Simulation summary

The etch step *RuO3 + *Cl → RuO3Cl(g) (the Ru is an adatom, and takes Cl from the terrace) on Cl-covered Ru(0001) (6.0 Cl atoms per nm² on the terrace) (1.01 nm² supercell) was studied in RPBE//r2SCAN+rVV10 (remark: not checked against measurements; the product is barely a minimum), where its ΔE$_r$ for forming the adsorbed products, before they desorb equals 0.69 eV.